Calculated properties

gas-phase reaction Bi(NiPr2)3 → BiH(NiPr2)2 + iPrN=CMe2 | r2SCAN-D4//PBE0-D3(BJ) (remark: not checked against measurements) | one-step activation enthalpy at 298 K: 154.9 kJ/mol
gas-phase reaction MoO2Cl2 + H2 → MoO2HCl + HCl | r2SCAN-D4//PBE0-D3(BJ) (remark: not checked against measurements) | ΔH^‡ at 298 K for one step, referenced to isolated reactants: 144.2 kJ/mol
gas-phase oxidative addition of SiH₄ to IrCl(CO)₃ to form IrH(SiH₃)Cl(CO)₃ | PW6B95-D3(BJ)//ωB97X-D3(BJ) (remark: the same calculation in ωB97M-V missed its lab check on activation energies) | Δ‡H at 298 K (singlet PES, referenced to separated reactants): 16.9 kJ/mol
gas-phase abstraction Al(CH3CH(CH3)O)(CH3)2 + CH3 → Al(CH3CH(CH2)O)(CH3)2 + CH4 | PW6B95-D3(BJ)//ωB97X-D3(BJ) (remark: the same calculation in ωB97M-V missed its lab check on activation energies) | Δ‡H at 298 K (doublet PES, referenced to separated reactants): 40.5 kJ/mol
gas-phase reaction Ir(iPr-amd)(CO)2 + H2 → IrH(CO)2 + HiPr-amd, iPr-amd: N,N'-diisopropylacetamidinato | ωB97M-V//PBE0-D3(BJ) (remark: not checked against measurements; the saddle lies below the separated products; oxidative addition wasn't searched) | ΔH^‡ at 298 K for one step, referenced to isolated reactants: 95.5 kJ/mol | Gibbs free energy of activation at 298 K and 1 bar (one step, relative to separated reactants): 136 kJ/mol | Gibbs free energy of activation at 500 K and 1 bar (one step, relative to separated reactants): 164 kJ/mol | Gibbs free energy of activation at 700 K and 1 bar (one step, relative to separated reactants): 192 kJ/mol
the gas-phase reaction SbH3 + HF → SbH2F + H2 | ωB97M(2)//PBE0-D3(BJ) (remark: not checked against measurements; the barrier from the reactants' complex may be much higher) | ΔH^‡ at 298 K for one step, referenced to isolated reactants: 150.5 kJ/mol
gas-phase reaction GaMe3 + HF → GaMe2F + CH4 | PBE0-D3(BJ) (remark: not checked against measurements; the barrier from the reactants' complex may be much higher) | ΔH^‡ at 298 K for one step, referenced to isolated reactants: 7.2 kJ/mol | entropy change from separated reactants to the transition state of one step (298 K, 1 bar): -137 J/(mol K)
gas-phase reaction WO2F2 + H2 → WO2HF + HF | ωB97M(2)//PBE0-D3(BJ) (remark: not checked against measurements) | ΔH^‡ at 298 K for one step, referenced to isolated reactants: 135.3 kJ/mol